Simulation summary

[the study of a defect in HSE06 (on r2SCAN+rVV10's structures)] BrCs2I (space group Fm-3m), substitutional barium impurity at the cesium site: HSE06 donor level below the CBM = 0.30 eV, HSE06 depth of the defect's deepest level from the nearer band edge = 0.30 eV
[the study of a defect in HSE06 (on r2SCAN's structures)] Cs2H6Pt (space group Fm-3m), substitutional barium impurity at the cesium site: HSE06 donor level below the CBM = 0.48 eV, HSE06 depth of the defect's deepest level from the nearer band edge = 0.48 eV
[the study of a defect in HSE06 (on r2SCAN's structures)] Na4SiO4 (space group Cmcm), F on O's site: HSE06 donor level below the CBM = 0.46 eV, E_A − E_VBM of the defect (HSE06) = 4.38 eV, HSE06 depth of the defect's deepest level from the nearer band edge = 0.46 eV